Calculated properties

| crystal | space group | functional | result |
|---|---|---|---|
| TiH | F-43m | DFT-r2SCAN | ρ 4.02 g/cm³; E_compound − E_competing phases 72 meV/atom; cohesion energy 3.86 eV atom⁻¹; total DOS at the Fermi energy 0.76 per eV per atom |
| CaMo2O7 | P-1 | DFT-r2SCAN | ρ 3.60 g/cm³; E_compound − E_competing phases 54 meV/atom; cohesion energy 5.75 eV atom⁻¹ |
| Rb2PdAs2 | Cmcm | DFT-PBE | ρ 4.42 g/cm³; E_compound − E_competing phases -108 meV/atom; cohesion energy 2.75 eV atom⁻¹ |
| RbKPtC2 | P3m1 | r2SCAN+rVV10 | ρ 4.66 g/cm³; E_compound − E_competing phases 6 meV/atom; cohesion energy 4.79 eV atom⁻¹ |